Simulation summary

Formula; Symmetry; System; Method; Remark; Result
surface reaction SiH4(ads) + I(ads) → SiH3(ads) + HI(ads) on Si-terminated hexagonal MoSi2(10-11); -; -; harmonic transition-state theory on rev-vdW-DF2; "this method missed its lab check on barriers; the surface itself rearranges; only an estimate, as no saddle converged"; "log10(k_f/s⁻¹) at 200 °C, per site at unit coverages -3.4; log10(k_f/s⁻¹) at 300 °C, per site at unit coverages -0.8; log10(k_f/s⁻¹) at 400 °C, per site at unit coverages 0.9; log10 k_b (s⁻¹ per site, unit coverages) at 300 °C 5.8"
Al-substituted polar orthorhombic Hf0.75Zr0.25O2 with Al on 6.25% of cation sites and 1.56% of the O sites vacant to compensate it; -; stress-free, one quasi-random Hf23Zr7Al2O63 cell, uniform polarization reversal with the polar and spacer layers swapping roles; r2SCAN+rVV10; not checked against measurements; "polarisation switching barrier 45.7 meV per formula unit; total energy change on polarization reversal with the dopant configuration frozen 23.1 meV per formula unit; half the switched polarization along c 42.3 μC cm⁻²"
germanium-I; -; O_{i}–S_{Ge} pair, at the measured lattice, charge +1, spin 1/2, about C1 symmetry, nucleus: Ge with 4 Ge at 2.44 to 2.45 Å, 3.92 Å from the atom with the most spin; r2SCAN on HSE06 geometries; the isotropic part lacks core polarization; "⁷³Ge Fermi contact hyperfine interaction -24.5 MHz; ⁷³Ge dipolar hyperfine constant T (A∥ = a_iso + 2T) -1.53 MHz"
rhombohedral molybdenum(IV) sulfide; -; Na_{Mo}; DD-RSH-CAM; a charge may not be stable; triple acceptor level (2-/3-) below E_c 0.08 eV
amorphous oxide of In and Ga in the atomic ratio 2:1; -; O atom (neighbours In at 2.04 Å (which has 6 O), In at 2.09 Å (6 O), In at 2.18 Å (5 O)), defect-free, quenched sample 6, rearranged to a lower form, 1 eV broadening, energy scale calibrated to ZnO's measured peak; r2SCAN with half a core hole; "not checked against measurements; a learned potential made the glass"; "O K-edge absorption cross section at the 1st of 2 peaks 1.32 Mb; O K-edge XAS peak cross-section (peak 2 of 2) 0.87 Mb"
amorphous SiO2 of low density; -; reaction Si-O + HCl → Si-Cl + H-O of one molecule with one Si-O bond, at one 1.62 Å bond picked as typical, with the attacked Si bonded to 4 O, and the leaving O to 2 Si at an angle of 123° to the bond, with the molecule beside it, before it reacts; r2SCAN+rVV10; the glass is a bond-switching model; "atoms-in-molecules (AIM) charge on the Si undergoing attack 3.25 e; Bader charge q(O) of the leaving atom -1.62 e; AIM charge on the chlorine atom from the reactant molecule -0.35 e; q_Bader(transferred H) 0.34 e"
interstitial H near the pseudomorphic In0.5Ga0.5As/InP(001) interface; -; 3.4 Å into the InP from interface 1, bonded to 1 P at charge +1, bonded to 1 In at charge -1; HSE06; "one site in one model; one charge is only metastable; its depth differs with its charge; this method missed its lab check"; "thermodynamic charge transition level ε(+1/-1) referenced to the InP valence band maximum 1.30 eV; (+1/-1) charge transition level below the CBM of InP 0.02 eV; thermodynamic charge transition level ε(0/-1) referenced to the In0.5Ga0.5As valence band maximum 0.54 eV; (0/-1) charge transition level below the CBM of In0.5Ga0.5As -0.02 eV; thermodynamic charge transition level ε(0/-1) referenced to the InP valence band maximum 1.00 eV; (0/-1) charge transition level below the CBM of InP 0.32 eV"
wurtzite AlN; P63mc; C on N's site next to Zr on Al's site, charge -1, spin 1/2, about Cs symmetry, nucleus: N with 4 Al at 1.89 to 1.91 Å, 3.52 Å from the atom with the most spin; DD-PBE0 on HSE06 geometries; rough, as it's sensitive to the k-mesh; "a_iso(¹⁴N) 4.49 MHz; dipolar hyperfine coupling T of ¹⁴N (A∥ = A_iso + 2T) 0.23 MHz"
NiCl2(a) → NiCl(a) + Cl(a) on Si-terminated NiSi2(111) predosed to a coverage of 7.8 H atoms/nm²; -; 1.15 nm² cell; r2SCAN+rVV10//rev-vdW-DF2; "this method puts whole depositions too far uphill; the layer rearranges into a higher form than its reference, and a lower one may exist; it may split as it lands; an adsorbed state may be short-lived"; ΔE_rxn (species adsorbed separately) -0.52 eV
diffusion of the pair of substitutional As and a vacancy on Si sites along the Σ9 (221)[1-10] symmetric tilt grain boundary in diamond-cubic Si; -; charge 0; DD-PBE0; not checked against measurements; segregation energy relative to the same defect in bulk Si (negative = favorable) -0.52 eV
gaseous BMe(NMe2); -; name: (dimethylamido)(methyl)boron; binary-encounter-Bethe (BEB) theory on G0W0 levels//ωB97X-D3(BJ); not checked against measurements; "total electron-impact ionization cross section at 8 eV 0.122 Å²; total electron-impact ionization cross section at 10 eV 0.476 Å²; total electron-impact ionization cross section at 12 eV 1.00 Å²; total electron-impact ionization cross section at 15 eV 2.17 Å²; total electron-impact ionization cross section at 20 eV 5.22 Å²; total electron-impact ionization cross section at 30 eV 9.66 Å²"
hydroxylated anatase TiO2(001) surface (4.7 terminal OH/nm²); -; "C atom (in C7H20NSi, which has no bond to the surface; bonded to 3 H and Si; C-Si 1.85 Å; one of 2 alike) of reacted SiMe3(NEt2) (turned into C7H20NSi (with H from the slab, with no bond to the surface)), coverage 0.78 per nm²"; PBEsol ΔSCF on r2SCAN+rVV10 geometries; "its lab check passed, but had no case like this; the real surface's full reconstruction is left out; other products may be lower"; C 1s BE (vs. E_vac of the adsorbate-free surface, one-point calibration to experiment) 290.19 eV
AbC CbA-derived SnSSe/ZrS2 bilayer with the upper SnSSe layer translated by 5/12 of the long diagonal, S-Sn-Se from the bottom; -; sites lettered from the bottom, anions in capitals, strained to a common lattice, AbC AcB is at 1/3; r2SCAN+rVV10; not checked against measurements; "ΔE vs. AbC AcB stacking 9.88 meV per unit cell; distance from the top atomic plane of the lower layer to the bottom atomic plane of the upper layer 3.089 Å; electrostatic potential difference (vacuum above minus vacuum below) 326.9 mV"
t-phase Hf0.5Zr0.5O2 (P42/nmc) with 12.5% Pr (cation-site basis) and 3.12% compensating O vacancies (O-site basis); -; stress-free, one quasi-random Hf14Zr14Pr4O62 cell; GGA-PBEsol; "not checked against measurements; the tetragonal cell is distorted, and is tetragonal only on average"; "short lattice constant of the pseudocubic cell 5.127 Å; length of the middle pseudocubic axis 5.130 Å; pseudocubic long-axis length 5.165 Å"
beta-Ga2O3; C2/m; Ca on Ga's site next to a vacancy of O, on the O site with 3 Ga neighbours at a mean 1.91 Å and the Ga site with 6 O neighbours at a mean 2.00 Å, net spin 1 μB at charge +2 and 0 μB at charge +1, in a metastable form at charge +2; r²SCAN; one charge would lose its carrier to a band; "mass-weighted structural difference ΔQ = (Σ m_i ΔR_i²)^½ between charge states +2 and +1 0.82 amu^½ Å; largest single-atom relaxation between charge states +2 and +1 0.05 Å"
Co(acac)2 adsorbed on Si-terminated CoSi2(111) precovered with 8.1 H per nm²; -; 1.49 nm² cell, acac: acetylacetonate; optB88-vdW//rev-vdW-DF2; "the same calculation in rev-vdW-DF2 missed its lab check on clean surfaces; the layer has a lower arrangement that the search missed"; ΔE_ads (negative for stable adsorption) -2.26 eV
In-Ga-Zn oxide (amorphous, 10:1:1 metal atomic ratio); -; "In atom (neighbours O at 2.11, 2.15, 2.18, 2.19, 2.20 and 2.30 Å; nearest metal In at 3.16 Å; 5.14 Å from the defect) at an O vacancy holding one H (charge 0; as H on metal; the missing O was bonded to 2 In and 1 Ga; nearest metals In at 2.1 Å, Ga at 2.2 Å, In at 2.4 Å, Zn at 3.8 Å and In at 3.9 Å)"; LAK on r2SCAN geometries; "a learned potential made the glass; it may ionize in a larger cell; this form is never the stable one in HSE06"; "N_s↑ − N_s↓ in the atom's PAW sphere 0.002 electrons; p spin population ρ_p inside the atom's PAW sphere 0.000 electrons; d-orbital spin population in the atom's PAW sphere 0.000 electrons"
amorphous oxide of Ga and Zn in the atomic ratio 5:1; -; "O atom (bonded to 3 Ga; 2.76 Å from the defect) at interstitial H (charge -1; as H on metal; nearest metals Zn at 1.6 Å, Ga at 1.8 Å, Ga at 2.7 Å, Ga at 2.8 Å and Ga at 2.8 Å)"; HSE06 on r2SCAN geometries; "such values missed their lab check; a learned potential made the glass; usually not the lowest form at this charge"; ¹⁷O quadrupolar coupling constant C_Q 6.24 MHz
monoclinic HfO2; P21/c; Ba on Hf's site next to Ta on Hf's site, net spin 1 μB at charge +2 and 0 μB at charge +1; HSE06; such energies were too low in their lab check; vertical emission energy for radiative capture of an electron by the defect in charge state +2 3.66 eV
Lu-substituted polar orthorhombic Hf0.5Zr0.5O2 with Lu on 6.25% of cation sites and 1.56% of the O sites vacant to compensate it; -; (001) film at -2% biaxial strain, one quasi-random Hf15Zr15Lu2O63 cell, uniform polarization reversal through the tetragonal structure; r²SCAN; not checked against measurements; "polarisation switching barrier 45.8 meV per formula unit; total energy change on polarization reversal with the dopant configuration frozen 12.3 meV per formula unit; half the switched polarization along c 53.7 μC cm⁻²"
polar orthorhombic (Pca21) HfO2 with Mg on 6.25% of the cation sites and compensating vacancies on 3.12% of the O sites; -; (111) film at -2% biaxial strain, one quasi-random Hf30Mg2O62 cell; r2SCAN+rVV10; -; "Born effective charge Z* of Mg (average) 2.27 e; Born effective charge Z* of Hf (average) 5.13 e; Born effective charge Z* of O (average) -2.56 e"
H interstitial in an amorphous In-Y mixed oxide (In:Y = 5:1 by moles of metal); -; mean over sites; r2SCAN + transition-state theory; "a learned potential made the glass; not checked against measurements; in r2SCAN it would probably ionise first at some sites"; "base-10 logarithm of the transition-state-theory rate (per second) of the lowest-barrier H hop between metal neighbors, q = -1, 100 °C 2.1; base-10 logarithm of the transition-state-theory rate (per second) of the lowest-barrier H hop between metal neighbors, q = -1, 250 °C 5.2; base-10 logarithm of the transition-state-theory rate (per second) of the lowest-barrier H hop between metal neighbors, q = -1, 400 °C 6.9"
formation of SiH3SiHSiH3* and H* from Si3H8* on the Co/Si-terminated CoSi(100) slab with CO preadsorbed at a surface density of 3.4 nm⁻²; -; 1.17 nm² cell; RPBE//rev-vdW-DF2; "the barrier may be too low, as DFT didn't follow the whole path; the top lies below the separated reactants or products"; apparent activation energy relative to the gas-phase reactant -1.00 eV
Sc at the Σ11 (332)[1-10] symmetric tilt grain boundary in bcc Mo; -; one solute atom per 0.93 nm²; RPBE; only its sign in r2SCAN was checked against measurements; change in ideal work of separation per segregant atom, Rice-Wang thermodynamic model, segregant at its most favourable site on either fracture surface (negative if embrittling) -0.90 eV
a Si dangling bond (backed by two Si and one Ge) near the interface of HfO2/SiO2 on Si0.75Ge0.25(001) strained to Si; -; 0.4 Å into the Si0.75Ge0.25 from interface 1, the upper (001) face of Si0.75Ge0.25 against SiO2, total charge 0, reaction: Si-H + H2O → Si-OH + H2; RPBE + transition-state theory with a kT/h prefactor; "one path at one site in one model; more than one step, with one saddle converged; the products have a lower arrangement; not checked against measurements"; "base-10 logarithm of the reverse rate constant (s⁻¹) including zero-point energy at 125 °C -2.7; base-10 logarithm of the reverse rate constant (s⁻¹) including zero-point energy at 400 °C 3.9"
rhombohedral indium(II) selenide; -; Ar_{i}, in the growth that favours it most, with chemical potentials relative to the elements of 0 eV for Ar; r2SCAN+rVV10 with HSE06 band edges; "a lower state may be missing; not converged with the cell's size; not checked against measurements"; defect formation energy at the valence band maximum (q = 0) 1.64 eV
zinc-blende GaAs; F-43m; Cl on As's site, net spin 1 μB at charge +1 and 0 μB at charge 0; HSE06; "one charge is never the lowest (negative U); such values missed their lab check"; lattice relaxation energy in charge state 0, starting from the relaxed structure of charge state +1 0.71 eV
polar orthorhombic Pca2_1 phase of HfO2 with 12.5% of its cations replaced by La plane by plane in adjacent planes normal to its a axis and 3.12% of its O sites vacant for charge compensation; -; stress-free, Hf28La4O62 cell, single domain, axis 1 the long one and 3 along the polarization as counted from fluorite; HSE06; not checked against measurements; "elastic stiffness C44 77 GPa; elastic stiffness C55 71 GPa; elastic stiffness C66 96 GPa"
rhodium cluster (n = 4) on a bare monoclinic-phase ZrO2(-111) substrate; -; lowest form found, unreacted with the surface; HSE06+D3(BJ)//r2SCAN+rVV10; the same calculation in r2SCAN+rVV10 missed its lab check; "average energy per atom needed to remove all atoms of the cluster from the surface to vacuum as free atoms 3.19 eV; E_frag (2 + 2 atoms, fragments adsorbed) 0.76 eV"
amorphous In-Ga oxide (In:Ga = 1:5); -; "O atom (bonded to 2 In and 2 Ga; 3.35 Å from the defect) at an O vacancy holding one H (charge -1; as H on metal; the missing O was bonded to 1 In and 2 Ga; nearest metals Ga at 1.7 Å, In at 1.8 Å, Ga at 2.2 Å, Ga at 3.2 Å and Ga at 3.3 Å)"; LAK on r2SCAN geometries; "such values missed their lab check; a learned potential made the glass; metals trap two of the electrons, and in HSE06 such forms are almost never as stable as charge +1"; ¹⁷O quadrupolar coupling constant C_Q -1.52 MHz
Ba-substituted polar orthorhombic Hf0.5Zr0.5O2 with Ba on 6.25% of cation sites and 3.12% of the O sites vacant to compensate it; -; (001) film at 0% biaxial strain, one quasi-random Hf15Zr15Ba2O62 cell, single domain, axis 1 the long one and 3 along the polarization as counted from fluorite; GGA-PBEsol; not checked against measurements; "e33 piezoelectric coefficient -1.51 C/m²; e31 piezoelectric coefficient -1.48 C/m²; e32 piezoelectric coefficient -1.94 C/m²; e15 piezoelectric coefficient -0.32 C/m²; e24 piezoelectric coefficient 0.53 C/m²"
W_2/Si0.5Ge0.5(100)-p(2×2), bare, buckled dimers; -; lowest form found, including any reaction with the surface; r2SCAN+rVV10; it reacts with the surface, and a lower structure may well be missing; "shortest W-W internuclear distance in the cluster 2.87 Å; shortest bond length to surface Si 2.40 Å; total Bader charge of the cluster 0.54 e; net spin magnetization of the cluster by Hirshfeld partitioning 0.0 μB; cluster–support adhesion energy, E_adh (gas-phase cluster fixed in the adsorbed geometry as reference, positive for binding) 10.29 eV"